PET-MAD-S 1.6 (machine-learned potential) gives CuAu-ordered Ga2SbAs (P-4m2, no. 115) (remark: without LO-TO splitting) a highest zone-center phonon frequency of 246 cm⁻¹.

GGA-PBEsol predicts that Ag1 Cu3 O2 (R-3m, no. 166) (remark: without LO-TO splitting) has a highest zone-center phonon frequency of 626 cm⁻¹.